First-principles data

gaseous GeH2(PMe3)⁻, doublet, in loosely held pieces, anion of: dihydrido(trimethylphosphine)germanium / ωB97X-D3(BJ) (remark: the ion is at best metastable) / minimum Ge-H distance: 1.613 Å / Ge–P separation: 4.685 Å
gaseous GeH3(OH)⁻, doublet, anion of: hydroxygermane / ωB97X-D3(BJ) (remark: the ion is at best metastable) / minimum Ge–H distance between central atom and ligand: 1.573 Å / longest Ge–H distance from the central atom to a ligand: 1.655 Å / Ge–O separation: 1.958 Å / minimum H-Ge-H angle: 97 ° / θ$_{max}$(H–Ge–H): 104 ° / min ∠H-Ge-O: 94 °